DFT results

We ran r²SCAN on HSE06 geometries on a Co-on-Hf substitution (Co(Hf)) in monoclinic HfO2 (P21/c) (charge 0, spin 5/2, about C1 symmetry, nucleus: O with 1 Co at 1.85 Å and 2 Hf at 2.09 to 2.16 Å, 1.85 Å from the atom with the most spin) (remark: a lower, rearranged state exists) and found that its electric quadrupole interaction constant eQV_zz/h of O-17 is -1.59 MHz and its Voronoi spin population of the atom is 0.360 electrons.
When the O-O pair (O(i)–O(i)) in α-quartz SiO2 (charge -1, spin 1/2, about C1 symmetry, nucleus: O with 1 O at 1.31 Å and 1 Si at 1.97 Å, part of the defect, 1.31 Å from the atom with the most spin) is calculated with r²SCAN on HSE06 geometries, the electric quadrupole interaction constant eQV_zz/h of O-17 is -13.7 MHz and the Voronoi spin population of the atom is 0.440 electrons.